NdOs₃Si₃Th [#129]
functional: GGA-PBEsol
remark: 4f levels left out
calculated band gap: 0.00 eV

MnRh₂Tc [#51]
functional: GGA-PBEsol
calculated band gap: 0.00 eV

AgScP2Se6 [P-31c]
functional: r²SCAN+rVV10
calculated band gap: 1.73 eV

AuBaRh₃Sr [#160]
functional: r2SCAN meta-GGA
calculated band gap: 0.00 eV

CsYbI3 [Pnma]
functional: HSE06 hybrid DFT
calculated band gap: 3.43 eV

RbS [Pbam]
functional: HSE06 hybrid DFT
calculated band gap: 2.77 eV

orthorhombic perovskite LaO₃Y
functional: GGA-PBE
calculated band gap: 4.36 eV

AgBi₂Na₃O₆ [#5]
functional: r2SCAN meta-GGA
calculated band gap: 1.36 eV

Hg3(AsO4)I [Pc]
functional: an optimally tuned hybrid with spin-orbit coupling
calculated band gap: 2.39 eV

Hg3(AsO4)Br [P213]
functional: GW (G0W0 from HSE06)
calculated band gap: 3.70 eV

Ca2HfTiO6 [R3]
functional: r²SCANh
calculated band gap: 5.30 eV

Np2BrCl7 [P1]
functional: HSE06 hybrid DFT
calculated band gap: 2.39 eV

Li2AuGa [F-43m]
functional: GGA-PBE
calculated band gap: 0.00 eV

InNa₅S₄ [#114]
functional: r2SCAN meta-GGA
calculated band gap: 2.76 eV

AlB₂C₂Sc₂Si [#156]
functional: r2SCAN meta-GGA
calculated band gap: 0.00 eV

B₃Cd₄O₁₀Y [#8]
functional: HSE06 hybrid DFT
calculated band gap: 3.75 eV

beta-Er₂O₇Si₂
functional: HSE06 hybrid DFT
remark: 4f levels left out
calculated band gap: 6.71 eV

F₄KMo [#4]
functional: HSE06 hybrid DFT
calculated band gap: 4.35 eV

Au₂GdMg [#194]
functional: GGA-PBE
calculated band gap: 0.00 eV

K₂PdS₂ [#71]
functional: HSE06 hybrid DFT
calculated band gap: 2.23 eV

Rb2NaBiCl6 [Fm-3m]
functional: HSE06 hybrid DFT
calculated band gap: 4.71 eV

BiCsMg [#129]
functional: HSEsol
calculated band gap: 1.11 eV

inverse Heusler CoMn₂Si [#216]
functional: r²SCAN+rVV10
calculated band gap: 0.00 eV

LiSe₄SiY [#4]
functional: an optimally tuned hybrid with spin-orbit coupling
calculated band gap: 3.56 eV